Calculated properties

Task: estimate the r²SCAN on r²SCAN+rVV10 geometries result for reacted HBr (split into Br (on Si) and H (on N)) on clean (0001) surface of β-Si3N4 (surface coverage 0.67 nm⁻²) (remark: the surface is metastable, as it has a lower form; other products may be lower).
Answer: vacuum-level shift upon adsorption (vs. the adsorbate-free surface) -0.03 eV

Q: What does r²SCAN on r²SCAN+rVV10 geometries give for intact adsorbed RuCp2 on hydroxylated monoclinic HfO2(-111), with 2.3 terminal OH and 2.3 bridging OH per nm² (coverage 0.76 per nm²)?
A: The vacuum-level shift upon adsorption (vs. the adsorbate-free surface) is -0.40 eV.

Q: What does r²SCAN on r²SCAN+rVV10 geometries give for intact adsorbed benzotriazole on am-SiO2 with a surface OH concentration of 4.1 per nm² (surface coverage 0.69 nm⁻²) (remark: one small patch, and a learned potential made the glass; the surface is metastable, as it has a lower form)?
A: The vacuum-level shift upon adsorption (vs. the adsorbate-free surface) is 0.33 eV.

Task: estimate the r²SCAN on r²SCAN+rVV10 geometries result for reacted octafluorocyclobutane (split into C4F6 (with no bond to the surface) and 2 × F (on Si)) on unpassivated silicon (100) in the p(2×2) tilted-dimer structure (surface coverage 0.85 nm⁻²) (remark: other products may be lower).
Answer: vacuum-level shift upon adsorption (vs. the adsorbate-free surface) 0.08 eV

Task: estimate the r²SCAN on r²SCAN+rVV10 geometries result for intact adsorbed TaCl5 on amorphous Al2O3 with 7.2 F per nm² (coverage 0.90 per nm²) (remark: one small patch, and a learned potential made the glass; the surface is metastable, as it has a lower form; a bond of the surface opens).
Answer: vacuum-level shift upon adsorption (vs. the adsorbate-free surface) -0.12 eV

Task: estimate the r²SCAN on r²SCAN+rVV10 geometries result for intact adsorbed Zr(NMe2)4 on amorphous InGaZnO4 with 6.9 OH per nm² (coverage 0.86 per nm²) (remark: one small patch, and a learned potential made the glass; the surface is metastable, as it has a lower form; at best metastable, as a reacted form is lower).
Answer: vacuum-level shift upon adsorption (vs. the adsorbate-free surface) -0.46 eV